Computed values

compound, symmetry, case, functional, remark, result
α-quartz silicon dioxide, "P3221, trigonal", "N incorporated on the O sublattice (NO), charge -1", r2SCAN, -, Bader effective charge of an individual Si atom at a distance of 3.5 Å from the defect center 3.23 e
clean Ru(0001) surface, -, "Si atom (in Cl2Si; bonded to 2 Cl, and to 3 Ru of the surface) of reacted SiHCl3 (split into Cl2Si (on Ru), H (on Ru) and Cl (on Ru)), coverage 0.99 per nm²", r²SCAN on r²SCAN+rVV10 geometries, other products may be lower, "atoms-in-molecules (AIM) charge on Si in the ground state 1.62 e; final-state Bader charge of Si, including the core-hole charge 0.74 e; change in adsorbate Bader electron population from the ground state to the core-hole state (overestimates electron transfer) 1.47"
amorphous Si3N4 with 4.3 NH2 and 4.3 NH per nm², -, "surface Si atom (bonded to 4 N, and to O of the adsorbate; 1.7 Å below the adsorbate-free surface's top heavy atom) beside intact adsorbed butanal, coverage 0.86 per nm²", r²SCAN on r²SCAN+rVV10 geometries, "one small patch, and a learned potential made the glass; the surface is metastable, as it has a lower form; at best metastable, as a reacted form is lower", "atoms-in-molecules (AIM) charge on Si in the ground state 3.08 e; final-state Bader charge of Si, including the core-hole charge 2.93 e"
clean Si(100)-p(2×2) with buckled dimers, -, "Si atom (in H8NSi3; bonded to 3 H and N; Si-N 1.75 Å) of reacted trisilylamine (split into H8NSi3 (on Si) and H (on Si)), coverage 0.85 per nm²", r²SCAN on r²SCAN+rVV10 geometries, other products may be lower, "atoms-in-molecules (AIM) charge on Si in the ground state 2.73 e; final-state Bader charge of Si, including the core-hole charge 2.05 e; change in adsorbate Bader electron population from the ground state to the core-hole state (overestimates electron transfer) 0.36"